DFT results

According to LMBJ, Cd$_2$O$_5$Zn$_3$ in I$\bar{4}$m2 has a calculated bandgap energy of 1.90 eV. Experiment gives Cd0.4Zn0.6O (alloy, wurtzite, P63mc) an optical gap of 2.95 eV (direct, electrodeposited polycrystalline film, optical transmission). At the DFT (PBEsol) level, B$_6$P in R$\bar{3}$m (under 5 GPa pressure) shows a calculated bandgap energy of 2.39 eV. Experimentally, B6P (R-3m) at ambient pressure has a band gap of 3.3 eV (300 K, indirect). At the HSE06 hybrid DFT level, Sc3AlO in Pm-3m (on the lattice of Sc3GaO) shows a calculated bandgap energy of 0.00 eV. At the DFT-LDA level, RbSrTlCl6 in P312 shows a calculated bandgap energy of 2.44 eV.